Calculated properties

r²SCAN run on CaHfO in F-43m finished: net spin moment = 0.00 Bohr magnetons per atom
r²SCAN+rVV10 run on MgSe5Si2 in C2/m finished: net spin moment = 0.00 Bohr magnetons per atom
r²SCAN run on LiMn2N3 in R-3m finished: net spin moment = 0.00 Bohr magnetons per atom
r²SCAN+U run on CoFO3Ti in Cc finished: net spin moment = 0.00 Bohr magnetons per atom
r²SCAN run on Ga2Si in Pmma finished: net spin moment = 0.00 Bohr magnetons per atom
r²SCAN run on Co2RhSi in F-43m finished: net spin moment = 0.83 Bohr magnetons per atom
r²SCAN run on CaMnN3Ti in C2/m finished: net spin moment = 0.00 Bohr magnetons per atom
r²SCAN+rVV10 run on NiSb2Te5 in P3 finished: net spin moment = 0.00 Bohr magnetons per atom
r²SCAN run on O5Ru2Zn in Cc finished: net spin moment = 0.00 Bohr magnetons per atom
HSE run on LiMnO4Rh in P4122 finished: net spin moment = 0.00 Bohr magnetons per atom
r²SCAN run on ZnZrN in Pbcm finished: net spin moment = 0.00 Bohr magnetons per atom
GGA-PBEsol run on MnN2Ni in I-42d finished: net spin moment = 0.00 Bohr magnetons per atom
r²SCAN+rVV10 run on TiCoNi2Sb4 in P3m1 (remark: the magnetic order is undecided) finished: net spin moment = 0.12 Bohr magnetons per atom
r²SCAN run on Nd2O6TiV in C2/c (remark: 4f moments left out) finished: net spin moment = 0.00 Bohr magnetons per atom
r²SCAN+rVV10 run on Au3MoP2 in P3 finished: net spin moment = 0.00 Bohr magnetons per atom
r²SCAN+rVV10 run on NbMn2 in I4/mmm finished: net spin moment = 0.00 Bohr magnetons per atom
r²SCAN+U+rVV10 run on BiNi2TiO6 in P212121 (remark: the magnetic order is undecided) finished: net spin moment = 0.20 Bohr magnetons per atom
r²SCAN+U run on CuF2FeKO2 in P4/nmm finished: net spin moment = 0.00 Bohr magnetons per atom
r²SCAN+U run on CaCuO2 in C2 finished: net spin moment = 0.00 Bohr magnetons per atom
r²SCAN+U+rVV10 run on F7NiZr in P21 (remark: the magnetic order is undecided) finished: net spin moment = 0.00 Bohr magnetons per atom
r²SCAN run on CrMoN4Y in Pmc21 finished: net spin moment = 0.00 Bohr magnetons per atom
r²SCAN run on C2TiU2 in I4/mmm finished: net spin moment = 0.00 Bohr magnetons per atom
r²SCAN+rVV10 run on Bi3S5 in C2/m finished: net spin moment = 0.00 Bohr magnetons per atom
r²SCAN run on Li2N5Ti2V in P-1 finished: net spin moment = 0.00 Bohr magnetons per atom